Simulation summary

LuAl3C3 in P63/mmc, start: HSE06; G0W0 from HSE06 (with r2SCAN's spin-orbit coupling added); min. Eg^dir (G0W0+SOC, HSE06 start): 2.24 eV; difference between the lowest direct and fundamental band gaps (E_dir − Eg) from G₀W₀ on top of HSE06, including SOC: 1.24 eV
In₃LaS₆ in No. 11, start: HSE06; G0W0 from HSE06 (with r2SCAN's spin-orbit coupling added); min. Eg^dir (G0W0+SOC, HSE06 start): 2.21 eV; difference between the lowest direct and fundamental band gaps (E_dir − Eg) from G₀W₀ on top of HSE06, including SOC: 0.07 eV
cubic spinel In₂ZnO₄, start: HSE06; G0W0 from HSE06 (with r2SCAN's spin-orbit coupling added); min. Eg^dir (G0W0+SOC, HSE06 start): 3.73 eV; difference between the lowest direct and fundamental band gaps (E_dir − Eg) from G₀W₀ on top of HSE06, including SOC: 0.03 eV
pyrite-type ZnSe₂, start: HSE06; G0W0 from HSE06 (with r2SCAN's spin-orbit coupling added); min. Eg^dir (G0W0+SOC, HSE06 start): 2.25 eV; difference between the lowest direct and fundamental band gaps (E_dir − Eg) from G₀W₀ on top of HSE06, including SOC: 0.33 eV
VCa₃N₃ in No. 63, start: HSE06; G0W0 from HSE06; min. Eg^dir (G0W0+SOC, HSE06 start): 2.07 eV; difference between the lowest direct and fundamental band gaps (E_dir − Eg) from G₀W₀ on top of HSE06, including SOC: 0.00 eV